Simulation summary

HSE06 gives tetragonal LiMnVF6 (#102) (remark: the magnetic order is undecided) a largest atomic moment of 4.25 μB, a magnetisation of 0.33 T and a lead of parallel spins over the best other order of -5 meV per magnetic atom.

r2SCAN gives layered lithium niobite a lattice thermal conductivity in its best direction at 300 K by the Boltzmann equation in r2SCAN of 27.82 W/(m K).